[HSE06 on r2SCAN geometries] low-density a-InGaZnO4 (ρ = 5.53 g/cm³), H atom (of a hydroxyl; nearest O at 0.973 and 1.94 Å; its O has Ga at 1.91 Å (which has 5 O), In at 2.18 Å (5 O)) at interstitial H (charge -1; as a hydroxyl; nearest metals Ga at 2.4 Å, In at 2.8 Å, In at 2.8 Å, Ga at 2.9 Å and Zn at 2.9 Å) (remark: such values missed their lab check, which had only other elements; a learned potential made the glass; it may ionize in a larger cell; metals trap two of the electrons, and in HSE06 such forms are almost never as stable as charge +1; includes a lasting rearrangement of the glass): quadrupole coupling C_Q of ²H = 0.272 MHz, field-gradient asymmetry η = 0.04